DFT results

According to DD-PBE0 on HSE06 geometries, the Si–N complex (Si_Hf–N_O) in monoclinic hafnium oxide (P2_1/c) (charge 0, spin 1/2, on the O site with 4 Hf at a mean 2.20 Å, about C1 symmetry, nucleus: O with 3 Hf at 2.03 to 2.11 Å, 2.62 Å from the atom with the most spin) (remark: this charge is never the stable one) has a ¹⁷O hyperfine coupling (A_xx + A_yy + A_zz)/3 of -3.19 MHz, a uniaxial hyperfine constant b of the oxygen-17 nucleus (A∥ = a + 2b) of -1.98 MHz, an oxygen-17 quadrupole coupling constant (QCC) of -1.17 MHz and a Voronoi spin population of the atom of 0.010 electrons.
According to DD-PBE0 on HSE06 geometries, a Cu atom occupying a Si lattice site (Cu_Si) in alpha-quartz silica (charge -2, spin 1/2, about C2 symmetry, nucleus: O with 2 Si at 1.61 to 1.65 Å, 4.4 Å from the atom with the most spin, mean of 2 alike) has a ¹⁷O hyperfine coupling (A_xx + A_yy + A_zz)/3 of -0.56 MHz, a uniaxial hyperfine constant b of the oxygen-17 nucleus (A∥ = a + 2b) of -0.34 MHz, an oxygen-17 quadrupole coupling constant (QCC) of -4.99 MHz and a Voronoi spin population of the atom of 0.001 electrons.
At the HSE06 hybrid DFT level, a vacancy of Al in alpha-Al2O3 (R-3c) (charge 0, spin 3/2, about C3 symmetry, nucleus: O with 3 Al at 1.87 to 1.94 Å, with the most spin, mean of 3 alike) (remark: the ground state is unsure) shows a ¹⁷O hyperfine coupling (A_xx + A_yy + A_zz)/3 of -16.2 MHz, a uniaxial hyperfine constant b of the oxygen-17 nucleus (A∥ = a + 2b) of -40.6 MHz, an oxygen-17 quadrupole coupling constant (QCC) of -13.1 MHz, a η of 0.22, a Voronoi spin population of the atom of 0.783 electrons and a s-orbital spin population in the atom's PAW sphere of 0.012 electrons.